Calculated properties

When AgNb₂Se₄ [P3m1] is calculated with r2SCAN+rVV10, the electric field gradient V_zz at Ag is -9.81 ×10²¹ V/m² and the silver electric field gradient (EFG) asymmetry parameter is 0.00.

When CoIr3 [I4/mmm] is calculated with r2SCAN, the magnitude of the Co spin magnetic moment with spin-orbit coupling is 2.06 μB and the total spin magnetic moment with spin-orbit coupling is 2.61 μB per formula unit.

We ran r2SCAN on MgNiGe [Pnma] and found that its G-modulus is 45.3 GPa, its E is 119 GPa, its Poisson's coefficient ν is 0.31, its theoretical density is 5.76 g cm⁻³, its bulk modulus B is 106 GPa and its A_U is 0.50.

When Ba₃Mg₂Cu₂P₄ [P3̄m1] is calculated with r2SCAN shifted to the HSE06 gap, the n(E ⊥ c) at 589 nm is 4.04 and the refractive index at 589 nm for light polarized along c is 3.43.

When ScZrCoIr [F-43m] is calculated with r2SCAN, the Im ε_inter at ħω = 0.5 eV is 38, the Im ε_inter at ħω = 0.75 eV is 29, the Im ε_inter at ħω = 1 eV is 23, the Im ε_inter at ħω = 1.25 eV is 16, the Im ε_inter at ħω = 1.5 eV is 15 and the Im ε_inter at ħω = 2 eV is 17.

We ran r2SCAN+rVV10 on C26H38N2 [P-1] and found that its electron effective mass is 3.40 m_0.

We ran r2SCAN on La₃Mg₃Au₂In [P6̄2m] (remark: metallic, and in good metals electrons carry most of the heat) and found that its B/G ratio is 2.72, its longitudinal acoustic velocity is 3.41 km s⁻¹, its shear sound velocity is 1.70 km s⁻¹, its v_m is 1.90 km s⁻¹, its Debye temperature (Θ_D) is 191 K and its amorphous limit of the lattice thermal conductivity is 0.43 W/(m·K).

We ran r2SCAN on SrMg₅Sn₃ [Cmcm] and found that its average QTAIM charge of Sr is 1.43 e, its average QTAIM charge of Mg is 1.48 e and its average QTAIM charge of Sn is -2.94 e.

We ran r2SCAN on CaGa2SiO6 [C2/c] and found that its calculated band gap E_g is 3.77 eV.

When SmRu₂B₂ [Fddd] is calculated with r2SCAN, the ρλ along the worst axis is 40.2 ×10⁻¹⁶ Ω m².

We ran r2SCAN+rVV10 on Bi₂TeSeCl₂ [P3m1] and found that its ΔE(VB1–VB2) is 0.16 eV.

When AgVP₂Se₆ [P1] is calculated with r2SCAN+rVV10, the elastic constant C44 is 8.5 GPa, the elastic constant C55 is 8.0 GPa, the elastic constant C66 is 25.6 GPa, the elastic constant C14 is -0.4 GPa, the elastic constant C15 is -0.5 GPa and the elastic constant C16 is -1.7 GPa.

We ran r2SCAN on ZrFe₄Sn [F4̄3m] and found that its average QTAIM charge of Zr is 1.41 e, its average QTAIM charge of Fe is -0.27 e and its average QTAIM charge of Sn is -0.33 e.

When Zr5CN4 [R-3m] is calculated with r2SCAN, the ρλ along the worst axis is 10.6 ×10⁻¹⁶ Ω m².

We ran r2SCAN on TiTaAu [P4/nmm] (remark: metallic, and in good metals electrons carry most of the heat) and found that its carrier thermal conductivity at 300 K according to the Wiedemann–Franz law is 24 W/(m·K), its B/G ratio is 2.64, its longitudinal acoustic velocity is 4.31 km s⁻¹, its shear sound velocity is 2.16 km s⁻¹, its v_m is 2.43 km s⁻¹, its Debye temperature (Θ_D) is 280 K and its amorphous limit of the lattice thermal conductivity is 0.72 W/(m·K).

When C₃H₆ClNO [P2₁/c] is calculated with r2SCAN+rVV10, the elastic constant C46 is 1.2 GPa.

We ran r2SCAN+rVV10 on LiCuPaTe₃ [Cmcm] and found that its in-plane electron mass is 4.8 m_0, its electron effective mass for density of states calculations is 8.0 m_0, its effective conduction band density of states (300 K) is 5.7e+20 cm^-3, its separation between the lowest conduction band and the next one of the same spin is 0.00 eV, its hole effective mass is 0.78 m_0 and its in-plane hole effective mass m*_h,∥ is 0.57 m_0.

We ran r2SCAN+rVV10 on La₅HgTe₄ [I4/m] and found that its density of electronic states at ε_F is 0.51 per eV per atom.

When La₂PdPt₆B [R3̄m] is calculated with r2SCAN, the spectral width of the hyperbolic regime is 0.00 eV and the mean imaginary part of the interband dielectric function from 800 to 2500 nm is 33.

We ran r2SCAN on BaCuScS₃ [Cmcm] and found that its elastic constant C44 is 25.0 GPa, its elastic constant C55 is 38.8 GPa and its elastic constant C66 is 48.3 GPa.

We ran r2SCAN on VCo2Zn [P4/mmm] and found that its Im ε_inter at ħω = 0.5 eV is 40, its Im ε_inter at ħω = 0.75 eV is 32, its Im ε_inter at ħω = 1 eV is 28, its Im ε_inter at ħω = 1.25 eV is 25, its Im ε_inter at ħω = 1.5 eV is 27 and its Im ε_inter at ħω = 2 eV is 30.

When TiVCu₄In₂ [P4/mmm] is calculated with r2SCAN, the Ti 3d projected DOS at the Fermi level (states/eV per Ti atom) is 1.27, the V 3d projected DOS at the Fermi level (states/eV per V atom) is 1.39, the Cu 3d projected DOS at the Fermi level (states/eV per Cu atom) is 0.072, the In 5s projected DOS at the Fermi level (states/eV per In atom) is 0.017 and the In 5p projected DOS at the Fermi level (states/eV per In atom) is 0.12.

When ScFe₄B₂ [Cmmm] is calculated with r2SCAN, the volume is 10.8 A^3/atom.

When BiPdPtO₆ [P3̄1c] is calculated with r2SCAN, the free-carrier plasma energy without interband screening is 2.43 eV, the minimum Drude plasma frequency over polarization directions is 1.90 eV, the lowest plasmon energy is 1.32 eV, the spectral width of the transmission window above the plasmon is 0.00 eV, the solar absorptance of an opaque sample is 70 % and the luminous transmittance of a 10 nm thick film is 55 %.